Task: estimate the DFT-r2SCAN result for Sn6NiLu2 (Cmmm).
Answer: density of states at the Fermi level 0.31 per eV per atom

Q: What does DFT-r2SCAN give for K2ZrSi3O9·H2O (P2_12_12_1)?
A: The H–O nearest-neighbor distance is 0.98 Å, the Si–O nearest-neighbor distance is 1.60 Å, the Zr–O nearest-neighbor distance is 2.05 Å and the K–O nearest-neighbor distance is 2.70 Å.